Simulation summary

ωB97M-V//ωB97X-D3(BJ) run on the gas-phase dissociative ionization e⁻ + CF3CH=CF2 → CF3CCF2⁺ (rearranged) + H + 2 e⁻, parent molecule: 1,1,3,3,3-pentafluoropropene finished: 0 K thermochemical limit for the reaction = 12.70 eV
ωB97M-V//ωB97X-D3(BJ) run on process CHFBr(g) + e⁻ → CHBr(g) + F⁺(g) + 2e⁻ (remark: not checked against measurements; a ground state's spin is unsure) finished: 0 K thermochemical limit for the reaction = 22.25 eV